Computed values

## In8SSe5Te2, two-dimensional (2D) nanosheet
DFT (PBEsol) results
hole effective mass (harmonic mean over directions): 0.272 m_e